DFT results

r²SCAN gives a (001)-oriented surface of Co₂Fe (C2/m) (11.9 Å slab) (remark: doubtful: it includes the strain energy of another functional's geometry) a surface energy γ of 2.91 J/m^2.